First-principles data

monoclinic HfO2 (space group P21/c), In on Hf's site next to Sn on Hf's site, charge 0, spin 1/2, about C1 symmetry, nucleus: Hf with 7 O at 2.04 to 2.22 Å, 2.22 Å from the atom with the most spin by HSE06 hybrid DFT (remark: a lower, rearranged state exists; the isotropic part lacks core polarization) => ¹⁷⁷Hf principal hyperfine coupling constant (smallest in magnitude) -14.0 MHz, principal component of A(¹⁷⁷Hf) with the second-largest magnitude -14.9 MHz, hafnium-177 hyperfine interaction tensor eigenvalue farthest from zero -16.6 MHz